DFT results

| Compound | Case | Method | Remark | Result |
|---|---|---|---|---|
| K on Ta's site in amorphous TaN | mean over sites | RPBE on r2SCAN geometries | not checked against measurements; a learned potential made the glass; some hops don't start from their lowest state; some hops differ from the host atom's; only 1 site gave a value; sites were chosen for an easy hop of the host's atom | binding energy with an adjacent tantalum vacancy, positive when binding is favorable 0.82 eV |
| Ta-site In in amorphous Ta₅₀N₃₂O₁₈ | avg. over sites | PBEsol on r2SCAN geometries | not checked against measurements; a learned potential made the glass; some hops differ from the host atom's; sites were chosen for an easy hop of the host's atom | binding energy with an adjacent tantalum vacancy, positive when binding is favorable 0.30 eV; Ea(vacancy hop) − Ea(Ta self-hop), from barrier difference minus vacancy binding -0.91 eV |
| Ta-site Re in amorphous Ta₃₉Al₁₄N₄₇ | avg. over sites | DFT-r2SCAN | not checked against measurements; a learned potential made the glass; some hops don't start from their lowest state; sites were chosen for an easy hop of the host's atom | binding energy with an adjacent tantalum vacancy, positive when binding is favorable -0.38 eV; energy barrier for hopping into an adjacent Ta vacancy 1.19 eV; Ea(vacancy hop) − Ea(Ta self-hop), from barrier difference minus vacancy binding 0.09 eV |
| Ta-site Pt in amorphous Ta₃₉Al₁₄N₄₇ | avg. over sites | DFT-r2SCAN | not checked against measurements; a learned potential made the glass; some hops don't start from their lowest state; some hops differ from the host atom's; sites were chosen for an easy hop of the host's atom | binding energy with an adjacent tantalum vacancy, positive when binding is favorable -0.57 eV; Ea(vacancy hop) − Ea(Ta self-hop), from barrier difference minus vacancy binding 0.26 eV |